## In7GaSb8 [P-4m2], -1.6% uniaxial strain along [110]
r2SCAN meta-GGA results
average Poisson strain: 0.583 %

## In2Al6Sb5As3 [P3m1, trigonal], -0.5% biaxial strain in the (0001) plane
PET-OMAD-S (machine-learned potential) results
V/N: 27.8 A^3/atom